{"formula": "NaBiO3 (sodium bismuth oxide)", "sg": "No. 161", "xc": "DFT-HSE06", "theoretical smallest direct gap [eV]": 1.383}
{"formula": "TiNbB4 (titanium niobium boride)", "sg": "No. 191", "xc": "PET-OMAD-S (machine-learned potential)", "formation enthalpy [eV/atom]": -0.97}
{"formula": "ZnIn2S4 (zinc indium sulfide)", "case": "two-dimensional structure, +2.4% in-plane biaxial strain", "xc": "DFT-PBEsol", "remark": "doubtful", "WF [eV]": 4.64}
{"formula": "Al3Ga3P5As", "sg": "No. 25", "xc": "PET-MAD-S 1.6 (machine-learned potential)", "Debye temperature from elastic constants [K]": 440.9}
{"formula": "TaO2", "case": "sheet", "xc": "DFT-PBEsol", "mean density of states in a window of roughly ±0.2 eV centred on E_F [states/eV per atom]": 0.879}
{"formula": "Ti2Ir3Pt3B2 (titanium iridium platinum boride)", "sg": "No. 99", "case": "external pressure of 3 GPa", "xc": "r2SCAN+SOC", "mean density of states in a window of roughly ±0.2 eV centred on E_F [states/eV per atom]": 0.461}
{"formula": "CSi7", "sg": "Pm", "xc": "DFT-PBE", "density [g/cm³]": 2.459, "average distance from each atom to its closest neighbor [Å]": 2.148, "lattice parameter a [Å]": 6.065, "b-axis lattice constant [Å]": 3.645, "cell length c [Å]": 6.372, "∠(a, c) of the conventional cell [°]": 90.42}
{"formula": "ordered GeSe0.25S0.75", "sg": "No. 221", "xc": "DFT (LDA)", "theoretical band gap E_g [eV]": 0.00}
{"formula": "Mn-Fe-Ga compound Mn3Fe3Ga2", "sg": "No. 38", "case": "(010) biaxial strain, ε_∥ = +3%, ε_⊥ = 0", "xc": "DFT-PBEsol", "mean density of states in a window of roughly ±0.2 eV centred on E_F [states/eV per atom]": 1.064, "spin polarization around the Fermi energy [%]": 21.72, "largest local magnetic moment (spin contribution) [μB]": 1.966, "strain energy E_s [meV/atom]": 25.92, "average in-plane stress (tensile positive) [GPa]": 11.33}
{"formula": "Al4TeSeP2", "sg": "Fmm2", "case": "at 1.5 GPa", "xc": "DFT-PBE", "mean density of states in a window of roughly ±0.2 eV centred on E_F [states/eV per atom]": 0.318}
{"formula": "2H-GaAgO2", "case": "ε_biax = -2.4% in the (0001) plane", "xc": "PET-MAD-S 1.6+D3(BJ) (machine-learned potential)", "strain energy E_s [meV/atom]": 14.53, "average in-plane stress (tensile positive) [GPa]": -8.632}
{"formula": "Fe-Co-Pt-Ni compound FeCoPtNi", "sg": "No. 47", "case": "-0.5% uniaxial strain parallel to [010]", "xc": "EAM (force field)", "volume [Å³/atom]": 11.7}
{"formula": "Zn3Cd3S5Te", "sg": "No. 156", "xc": "PET-OMAD-S (machine-learned potential)", "K_0 [GPa]": 61}
{"formula": "Cd4SSeTe2", "sg": "Pm", "xc": "PET-OMat-S+D3(BJ) (machine-learned potential)", "modulus of rigidity (Hill average) [GPa]": 11.97, "Young's modulus (Voigt–Reuss–Hill average) [GPa]": 33.02, "ν (Hill average)": 0.379, "speed of sound (longitudinal, polycrystalline) [km s⁻¹]": 3.337, "transverse wave speed c_T in a polycrystalline solid [km s⁻¹]": 1.473, "Debye temperature from elastic constants [K]": 158.1}
{"formula": "YAgO2", "sg": "P63/mmc", "case": "+1.2% biaxial strain in the (0001) plane", "xc": "DFT-PBE", "strain perpendicular to the (0001) plane [%]": -0.697}
{"formula": "Mn2CrO4 (manganese chromium oxide)", "sg": "No. 15", "xc": "DFT-PBEsol", "formation enthalpy [eV/atom]": -1.75}